Q: What does DFT (r2SCAN) give for an O atom (bonded to 2 Ga and 2 Zn at 1.85 to 2.27 Å) in amorphous Ga-Zn oxide (Ga:Zn = 2:1) (defect-free, quenched sample 5) (remark: such values missed their lab check; a learned potential made the glass)?
A: The C_Q(¹⁷O) is -3.30 MHz and the asymmetry parameter η of the electric field gradient tensor is 0.56.

Q: What does DFT (r2SCAN) give for an O atom (bonded to 3 In and 1 Zn; 3.21 Å from the defect) at an O vacancy (charge 0; the missing O was bonded to 1 In, 1 Ga and 1 Zn; nearest metals Ga at 1.6 Å, Zn at 1.6 Å, In at 1.9 Å, Ga at 3.5 Å and Ga at 3.6 Å) in a-InGaZnO₄ obtained at a quenching rate of 3 K ps⁻¹ (remark: such values missed their lab check; a learned potential made the glass)?
A: The C_Q(¹⁷O) is 2.71 MHz and the asymmetry parameter η of the electric field gradient tensor is 0.73.

Q: What does LAK on r2SCAN geometries give for an O atom (bonded to 4 In; 2.46 Å from the defect) at an O vacancy holding two H (charge +2; as one H on metal and a hydroxyl; the missing O was bonded to 4 In; nearest metals In at 2.1 Å, In at 2.1 Å, In at 2.4 Å, In at 2.6 Å and In at 3.5 Å) in In₂O₃ in the amorphous phase (remark: such values missed their lab check; a learned potential made the glass)?
A: The C_Q(¹⁷O) is -1.79 MHz.

Task: estimate the DFT (r2SCAN) result for an O atom (bonded to 1 Ga and 2 Zn; 3.51 Å from the defect) at an O vacancy (charge 0; the missing O was bonded to 1 In, 1 Ga and 2 Zn; nearest metals Zn at 1.8 Å, In at 1.9 Å, Zn at 1.9 Å, Ga at 2.5 Å and Zn at 3.4 Å) in amorphous indium gallium zinc oxide with an atomic ratio of In:Ga:Zn = 1:1:2 (remark: such values missed their lab check; a learned potential made the glass).
Answer: C_Q(¹⁷O) 4.35 MHz and asymmetry parameter η of the electric field gradient tensor 0.31

Task: estimate the LAK on r2SCAN geometries result for an O atom (bonded to 2 In and 1 Ga; 3.24 Å from the defect) (the lower in coupling of 2 such) at an O vacancy (charge +2; the missing O was bonded to 1 In and 2 Ga; nearest metals In at 2.4 Å, Ga at 2.9 Å, In at 3.3 Å, Ga at 3.4 Å and Ga at 3.5 Å) in amorphous In-Ga mixed oxide with a molar In-to-Ga ratio of 1:1 (remark: such values missed their lab check; a learned potential made the glass; includes a lasting rearrangement of the glass).
Answer: C_Q(¹⁷O) 5.21 MHz

Q: What does HSE06 on r2SCAN geometries give for an O atom (bonded to 1 Ga and 2 Zn; 3.18 Å from the defect) at interstitial H (charge -1; as a hydroxyl; nearest metals Zn at 2.4 Å, Zn at 2.4 Å, Zn at 2.6 Å, Zn at 2.7 Å and Zn at 3.2 Å) in amorphous Ga-Zn mixed oxide with a molar Ga-to-Zn ratio of 1:1 (remark: such values missed their lab check; a learned potential made the glass; metals trap two of the electrons; includes a lasting rearrangement of the glass)?
A: The C_Q(¹⁷O) is 5.16 MHz.

Q: What does DFT (r2SCAN) give for an O atom (bonded to 1 In and 2 Ga; to 3 Ga without the defect; 3.59 Å from the defect) at interstitial H (charge -1; as H on metal; nearest metals Ga at 1.5 Å, Ga at 2.4 Å, Ga at 2.8 Å, Ga at 3.1 Å and Ga at 3.3 Å) in amorphous indium gallium zinc oxide with an atomic ratio of In:Ga:Zn = 2:3:1 (remark: such values missed their lab check; a learned potential made the glass; usually not the lowest form at this charge; includes a lasting rearrangement of the glass)?
A: The C_Q(¹⁷O) is 6.05 MHz and the asymmetry parameter η of the electric field gradient tensor is 0.30.

Task: estimate the DFT (r2SCAN) result for an O atom (bonded to 2 In and 2 Zn; 3.62 Å from the defect) at an O vacancy (charge 0; the missing O was bonded to 2 In, 1 Ga and 1 Zn; nearest metals In at 1.7 Å, In at 1.9 Å, Zn at 2.6 Å, Ga at 3.2 Å and Ga at 3.3 Å) in amorphous indium gallium zinc oxide with an atomic ratio of In:Ga:Zn = 5:1:3 (remark: such values missed their lab check; a learned potential made the glass).
Answer: C_Q(¹⁷O) 2.76 MHz and asymmetry parameter η of the electric field gradient tensor 0.77